Computed values

The point defect Se_P^0 in GaY8P3Se4 (R-3m) (32-atom supercell) was studied in r²SCAN, where its average outward movement of the atoms coordinating the defect site equals 0.077 angstrom and its largest displacement magnitude among host-lattice atoms equals 0.088 angstrom.
In the lab, undoped LuVO4 (I41/amd) shows a band gap of 3.8 eV (single crystal). Sb substituting for Lu in zircon LuVO4 (1 in 6) was studied in HSE, where its calculated largest Eg near the Fermi energy equals 3.394 eV and its calculated energy gap between occupied and unoccupied states equals 3.394 eV.
The point defect V_Sr^0 (site 2 of 2) in Sr4HfCoO8 (strontium hafnium cobalt oxide) (Cmmm) (28-atom supercell) was studied in HSE (remark: doubtful), where its calculated largest Eg near the Fermi energy equals 1.571 eV.
Within vdW-DF2, the (100) surface of TiNbGe (I4/mmm) (11.2 Å film) is found to have a D(E) averaged from about 0.2 eV below to about 0.2 eV above EF of 0.974 states/eV per atom.
Within HSE, cubic double perovskite strontium aluminum niobate (remark: doubtful: differences from other cells or methods may come from unequal k-meshes, smearings or other settings) is found to have a calculated largest Eg near the Fermi energy of 4.583 eV.
Within MACE-MPA-0 (machine-learned potential), Y2Ge3N4O3 (P-421m) (remark: without LO-TO splitting) is found to have a highest phonon wavenumber at q = 0 (without LO–TO splitting) of 855 cm-1.
Within r²SCAN, the (11-20) face of Nb2GaC (niobium gallium carbide) (R-3m) (7.8 Å thick) is found to have a D(E) averaged from about 0.2 eV below to about 0.2 eV above EF of 0.620 states/eV per atom.
Within BLYP, the point defect O_N in Ba2NH (barium hydride nitride) (R3m) (substituted fraction x = 1/7) (remark: doubtful: it includes the strain energy of another functional's geometry) is found to have a substitutional energy of -3.03 eV.
Within HISS, C40 TiSi2 (P6222) is found to have a D(E) averaged from about 0.4 eV below to about 0.4 eV above EF of 0.287 states/eV per atom.
ordered In0.25Al0.125Ga0.625Sb0.25As0.75 (Fmm2) was studied in GGA-PBEsol, where its E_mix (ref. InAl3SbAs3 and InGa3SbAs3, both Pmm2) equals 5.443 meV atom⁻¹.
Within r²SCAN, the (10-10) face of intermetallic PtAgBi2 (P-3m1) (11.5 Å thick) is found to have a WF of 4.14 eV.
Within HSE, the point defect Bi_Se in NbNa3S2Se2 (Fmm2) (substituted fraction x = 1/8) (remark: doubtful: it includes the strain energy of another functional's geometry) is found to have a substitutional energy of 3.15 eV.